Calculated properties

crystal; space group; functional; abs(CQ) for Zn [MHz]; highest NQR transition frequency for Zn [MHz]; EFG tensor eigenvalue Vzz for Ga [×10²¹ V/m²]; (Vxx − Vyy)/Vzz at the Ga site; abs(CQ) for Ga [MHz]; highest NQR transition frequency for Ga [MHz]
Hf2ZnGa; P4/mmm; r2SCAN; 13.8; 4.13; -5.80; 0.00; 24.0; 12.0